First-principles data

Calculations on the (010) face of monoclinic ordered Hf$_{0.5}$Ti$_{0.5}$S$_{2}$ in Pc, No. 7 (6.0 Å thick) with GGA-PBE yield an average nearest-neighbor distance of 2.404 Å, a distance between the top and bottom atomic planes of the slab of 5.159 Å and a smallest interatomic separation of 2.316 Å.
With HSE06@PBE, we obtain for triclinic SnIn$_{2}$Cd$_{3}$O$_{8}$ in P1, No. 1 a calculated largest spacing between adjacent energy levels near the Fermi level of 1.486 eV and a calculated energy gap between occupied and unoccupied states of 1.486 eV.
Calculations on the (100) face of orthorhombic GaIn$_{2}$P$_{3}$ in Imm2, No. 44 (8.0 Å thick) with DFT-LDA yield a calculated band-gap energy of 1.15 eV.
With BLYP+D3, we obtain for the (11$\bar{2}$0) face of trigonal ordered ZnS$_{0.5}$Se$_{0.5}$ in P3m1, No. 156 (7.7 Å thick) an E$_{vac}$ − E$_{CBM}$ of 2.91 eV.
Calculations on the (110) face of Heusler GaMnCo$_{2}$ in Fm$\bar{3}$m, No. 225 (6.0 Å thick) with GGA-PBEsol yield a near-Fermi-level density of states (DOS, window half-width ≈ 0.2 eV) of 0.948 states/eV per atom, a spin polarization around the Fermi energy of 4.57 % and a largest single-site spin moment (m$_{max}$) of 3.205 Bohr magnetons.
Calculations on orthorhombic PtHfSi$_{2}$ in Pmc2$_{1}$, No. 26 with r²SCAN yield a unit-cell edge length a of 3.274 Å, a cell length b of 6.688 Å and a lattice parameter c of 6.037 Å.
Calculations on the (11-20) surface of SrSnMoO6 in P312 (8.0 Å film) with GGA-PBE yield a calculated band-gap energy of 1.41 eV.
Calculations on the (110) face of tetragonal CuMnAl$_{2}$ in P4/mmm, No. 123 (7.9 Å thick) with r²SCAN yield a near-Fermi-level density of states (DOS, window half-width ≈ 0.2 eV) of 0.408 states/eV per atom, a spin polarization around the Fermi energy of -30.12 % and a largest single-site spin moment (m$_{max}$) of 3.422 Bohr magnetons.
With PET-OMAD-S (machine-learned potential), we obtain for tetragonal AuZr$_{4}$P in P4/mcc, No. 124 (remark: without LO-TO splitting) a highest Γ-point phonon frequency of 309 cm^-1.
Calculations on trigonal ordered W$_{0.5}$Mo$_{0.5}$S$_{0.5}$Se$_{1.5}$ in P3m1, No. 156 with PBE+D3(BJ) yield a unit-cell edge length a of 3.246 Å and a lattice parameter c of 25.21 Å.
Calculations on the (11$\bar{2}$0) face of trigonal PbSnGe$_{2}$ in P3m1, No. 156 (8.9 Å thick) with PBE+D3 yield an IP of 4.51 eV.
With GGA-PBE, we obtain for orthorhombic Ni$_{2}$MnScP$_{2}$ in Pmc2$_{1}$, No. 26 a near-Fermi-level density of states (DOS, window half-width ≈ 0.4 eV) of 0.519 states/eV per atom, a spin polarization around the Fermi energy of 0.38 % and a largest single-site spin moment (m$_{max}$) of 3.051 Bohr magnetons.